First-principles data

PBE+D3(BJ) predicts that LuNbP2I2 (Pm) (remark: doubtful) has a conduction-band effective mass of 0.93 mₑ.